DFT results

1. As2HfO8Sr (space group #12), holes: HSE06 + SOC 300 K Seebeck coefficient when doped to 1e+18 carriers per cubic centimeter 749 μV K⁻¹, 300 K Seebeck coefficient when doped to 1e+19 carriers per cubic centimeter 550 μV K⁻¹, 300 K Seebeck coefficient when doped to 1e+20 carriers per cubic centimeter 353 μV K⁻¹, 300 K Seebeck coefficient when doped to 1e+21 carriers per cubic centimeter 159 μV K⁻¹
2. ordered CuIn0.5Ga0.5Se2 (space group #82), holes: HSE06 + SOC 300 K Seebeck coefficient when doped to 1e+18 carriers per cubic centimeter 501 μV K⁻¹, 300 K Seebeck coefficient when doped to 1e+19 carriers per cubic centimeter 307 μV K⁻¹, 300 K Seebeck coefficient when doped to 1e+20 carriers per cubic centimeter 142 μV K⁻¹, 300 K Seebeck coefficient when doped to 1e+21 carriers per cubic centimeter 60 μV K⁻¹
3. monoclinic LiVO3 (space group C2/c), holes: HSE06 + SOC (remark: The holes are so heavy that they may hop rather than move in bands, which the calculation assumes) 300 K Seebeck coefficient when doped to 1e+18 carriers per cubic centimeter 768 μV K⁻¹, 300 K Seebeck coefficient when doped to 1e+19 carriers per cubic centimeter 570 μV K⁻¹, 300 K Seebeck coefficient when doped to 1e+20 carriers per cubic centimeter 372 μV K⁻¹, 300 K Seebeck coefficient when doped to 1e+21 carriers per cubic centimeter 181 μV K⁻¹
4. C4H5LiO6 (space group #4), electrons: HSE06 + SOC 300 K Seebeck coefficient when doped to 1e+18 carriers per cubic centimeter -777 μV K⁻¹, 300 K Seebeck coefficient when doped to 1e+19 carriers per cubic centimeter -579 μV K⁻¹, 300 K Seebeck coefficient when doped to 1e+20 carriers per cubic centimeter -381 μV K⁻¹, 300 K Seebeck coefficient when doped to 1e+21 carriers per cubic centimeter -187 μV K⁻¹